DFT results

- γ-CuTi (P4/nmm), -3.6% biaxial strain parallel to (110), zero out-of-plane strain: PBE N(E) within ~0.2 eV of EF 0.570 states/eV per atom, average Fermi velocity 3.994 10⁵ m/s, strain energy per atom 43.85 meV/atom, mean in-plane stress (negative in compression) -13.87 GPa